Formula	Space group	Case	Theory	Remark	Result
ZrNb3C4	R-3m	+1.5% biaxial strain in the (0001) plane	PET-OMAD-S (machine-learned potential)	-	energy relative to the unstrained structure 6.773 meV per atom; mean biaxial stress (tension positive) 6.323 GPa
F2HfTe	P4/mmm, No. 123	(001)-plane biaxial strain: -2%	PET-MAD-S 1.6 (machine-learned potential)	-	energy relative to the unstrained structure 14.71 meV per atom; mean biaxial stress (tension positive) -5.158 GPa
In2P3Tl	P3m1, No. 156	uniaxial strain ∥ [1-100]: +1.5%	DFT (PBEsol)	-	energy relative to the unstrained structure 1.373 meV per atom; uniaxial stress (+ tensile, − compressive) 1.181 GPa
Bi4LaPt4Y3	Cm, No. 8	+2.4% (001) biaxial strain, out-of-plane dimension fixed	DFT (PBEsol)	-	energy relative to the unstrained structure 18.47 meV per atom; mean biaxial stress (tension positive) 4.668 GPa
GeN8Si5	Pm, No. 6	(001)-plane biaxial strain: +0.75%	GFN1-xTB (tight binding)	-	energy relative to the unstrained structure 1.292 meV per atom; mean biaxial stress (tension positive) 2.370 GPa
10H-ZnS	P63mc	-0.5% uniaxial strain along [11-20]	Stillinger-Weber (force field)	-	energy relative to the unstrained structure 0.099 meV per atom; uniaxial stress (+ tensile, − compressive) -0.325 GPa
Bi2GaTl	P4/mmm, No. 123	uniaxial strain ∥ [100]: +0.8%	PET-OMat-S (machine-learned potential)	-	energy relative to the unstrained structure 0.181 meV per atom; uniaxial stress (+ tensile, − compressive) 0.255 GPa
CsKO	F-43m, No. 216	(111)-plane biaxial strain: +1.6%	PBE+D3(BJ)	-	energy relative to the unstrained structure -0.026 meV per atom; mean biaxial stress (tension positive) -0.030 GPa
SiTi	Fm-3m, No. 225	(001)-plane biaxial strain: -1%	DFT (PBEsol)	doubtful: it includes the strain energy of another functional's geometry	energy relative to the unstrained structure -3.813 meV per atom
O5SnW	Pm, No. 6	(001)-plane biaxial strain: +1%	DFT (PBEsol)	-	energy relative to the unstrained structure 1.952 meV per atom; mean biaxial stress (tension positive) 2.627 GPa
Pt3Fe	P4/mmm	+1.6% uniaxial strain along [100]	PET-OMat-S (machine-learned potential)	-	energy relative to the unstrained structure 1.724 meV per atom; uniaxial stress (+ tensile, − compressive) 2.356 GPa
BaMnSb2	I4/mmm, No. 139	(001)-plane biaxial strain: -0.5%	PET-OMat-S (machine-learned potential)	-	energy relative to the unstrained structure 0.213 meV per atom; mean biaxial stress (tension positive) -0.213 GPa